DFT results

Crystal  Space group  System  Theory  Remark  Result  measured
In3Ga2As2Sb3  F222  -  DFT-LDA  -  theoretical gap between filled and empty levels 0.000 eV  -
YPtAu2  I-4m2  neutral Pt-on-Au antisite (site 1 of 2), 36-atom cell  DFT (PBEsol)  -  density of states within about 0.4 eV of the Fermi level 0.300 states/eV per atom  -
Cd4Zn2Se5Te  Cm  -  HSE06 hybrid DFT  -  lattice constant a 15.88 Å; lattice constant b 4.283 Å; lattice constant c 10.23 Å; density 5.457 g/cm³; mean distance to the nearest neighbour 2.566 Å; β of the conventional cell 105.4 °  -
Ta3NbCo8  Imm2  -  MACE-MPA-0 (machine-learned potential)  -  formation energy -0.2 eV per atom  -
BaSr2Pd2  Cmc2_1  -  DFT (PBEsol)  -  volume 33 Å³ per atom  -
CaZnP  C2/m  (110) surface, 11.2 Å film  HSEsol  -  theoretical band gap 0.0 eV  -
Ba4AuGa  P4/mmm  Ba-site La (next to 5 Ba and 4 Ga), 1 of 16 replaced  r2SCAN meta-GGA  -  substitution energy -0.1 eV  -
CaMg2Zn9(1 0 0) surface  C2/m  8.5 Å thin film  BEEF-vdW  -  work function 4.3 eV  -
Be2Si2As3P  Pm  -  rSCAN  -  electron effective mass 0.33 electron masses  -
Ag2HgBr4  I-42m  Br-site Se, 1 of 20 replaced  r2SCAN+D4  -  net spin moment of the cell 1 μB; largest spin moment on one atom 0.377 μB  -
Li2Al2SeS3  C2  -  BEEF-vdW  -  volume 21 Å³ per atom  -
Ni2CuAl5(11-20) surface  R3m  5.6 Å thin film  MACE-MPA-0 (machine-learned potential)  -  surface energy 1.2 J/m²  -
Co(0001) surface  P6/mmm  3.2 Å thin film  HISS  doubtful: it includes the strain energy of another functional's geometry  surface energy 1.1 J/m²  Co (phase not stated): mean surface energy = 2.282 J/m² (high temperature, printed temperature unit doubtful)
NiSb7Te6  Cm  two widely spaced dopants  SOGGA  doubtful  interaction energy of the pair (negative for attraction) -0.519 eV  -
Zr3Ti2S10  C2/m  sheet, 1 layer  DFT-LDA  -  theoretical band gap 0.5 eV  -
SrPdZnGe2  I-4m2  Pd-site Pt, 1 of 5 replaced  r2SCAN meta-GGA  -  substitution energy -0.2 eV  -